Si, Hᵢ, charge 0, spin 1/2, about D3d symmetry, nucleus: Si with 1 H at 1.62 Å and 3 Si at 2.32 Å, with the most spin, mean of 2 alike by hybrid DFT (HSE06) (remark: this charge is never the stable one; probably depends on the cell's size) => Voronoi spin population of the atom 0.159 electrons, Ns↑ − Ns↓ in the atom's PAW sphere 0.012 electrons, Np↑ − Np↓ in the atom's PAW sphere 0.071 electrons, d-orbital spin population in the atom's PAW sphere -0.001 electrons